Simulation summary

transition-state theory on PBE0-D3(BJ) on r²SCAN+rVV10 geometries gives one H2O molecule in amorphous SiO2 of low density (remark: not checked against measurements; the glass is a bond-switching model; may hold only below about 10^5 Pa; uncertain by an order of magnitude or more; a real film may be far more permeable; in some cells what the saddle joins is unconfirmed, or a lower path may be missing, or the top is approximate, as no saddle converged, or one of the path's saddles is unconfirmed, so the barrier may be too low) a median log10 gas permeability over 5 cells (mol·m⁻¹·s⁻¹·Pa⁻¹, dilute limit, 25 °C) of -11.0.
transition-state theory on r²SCAN+rVV10 predicts that one Cl2 molecule in organosilicate glass (SiCOH) with two methyl groups to three Si (modelled as Si27C18O45H54) (at one cell's bottleneck, centred 1.57 Å from the nearest atom of the undisturbed glass, closest contact Cl to H 2.40 Å) (remark: not checked against measurements; the glass is a bond-switching model; for the intact gas, which may also react with the glass; uncertain by an order of magnitude or more; a real film may be far more permeable) has a decimal logarithm of the permeability P (mol m⁻¹ s⁻¹ Pa⁻¹) of that simulation cell in the dilute-gas limit at 200 °C of -18.5 and a decimal logarithm of the permeability P (mol m⁻¹ s⁻¹ Pa⁻¹) of that simulation cell in the dilute-gas limit at 400 °C of -17.5.